First-principles data

When an O vacancy with added 2 H near the interface of monoclinic HfO2(001) on amorphous SiO2 (2.5 Å into the monoclinic HfO2 from interface 1) is calculated with HISS (remark: one site in one model; a metastable level in HSE06; the passivant doesn't stay bonded at the defect; its depth differs with its charge; the same calculation in HSE06 missed its lab check), the transition level above valence band of monoclinic HfO2 (+4/+3) is 3.17 eV and the transition level above valence band of monoclinic HfO2 (+3/+2) is 1.93 eV.